First-principles data

Q: What does rSCAN give for Ag2VNbO6 [Fm-3m]?
A: The conduction-band effective mass is 0.34 m_e.